Calculated properties

With LDA, we obtain for CuSnZnO3 (space group P4mm) (remark: doubtful: it relaxed to a cell whose proportions differ from the given one's by over 8%) an average volume per atom of 13 Å^3/atom. Calculations on SbInSe2Te (space group R3m, rhombohedral) with vdW-DF-C09 yield an average volume per atom of 28 Å^3/atom.